Computed values

Task: estimate the DFT-r2SCAN result for substitutional bismuth on the arsenic site (4-fold site) in Rh4MgCa2As3 in P-4m2 (1 in every 12 substituted).
Answer: density of states N(E) averaged over approximately EF ± 0.4 eV 0.440 states/eV per atom

Task: estimate the DFT-PBEsol result for the (111) surface of Ca2RuH6 in Fm-3m (8.2 Å film).
Answer: surface energy σ 0.59 J/m^2